Simulation summary

WC gives CsRbH₂Se₂ (space group P1) a calculated band gap of 2.6 eV.

r2SCAN+rVV10 gives VNi (space group P2₁/m) (+1.6% uniaxial deformation along [010]) a calculated band gap of 0.0 eV.

PBEsol+DMFT gives Ru₂Ni₂GeSi (space group P4mm) a calculated band gap of 0.0 eV.

rev-vdW-DF2 predicts that tin sesquioxide (space group C2/m) has a calculated band gap of 1.2 eV.

DFT-LDA gives LiZnSBr (space group P3m1) (at the lattice parameters of LiCdSBr) a calculated band gap of 1.6 eV.

DFT-LDA gives silver metaborate (space group C2/m) a calculated band gap of 1.7 eV.

SCAN+rVV10 gives AgGa₃As₂Te₂ (space group P4̄m2) (remark: doubtful: the gap is so narrow that the bands may be crossed or inverted) a calculated band gap of 0.0 eV.

r2SCAN-L gives ThSi2-type yttrium disilicide (space group I4₁/amd) (biaxial ε∥ = +1.5%, (001) plane) a calculated band gap of 0.0 eV. Experimentally, unstrained YSi2 (phase not stated) has a band gap of 0 eV (metallic, no gap).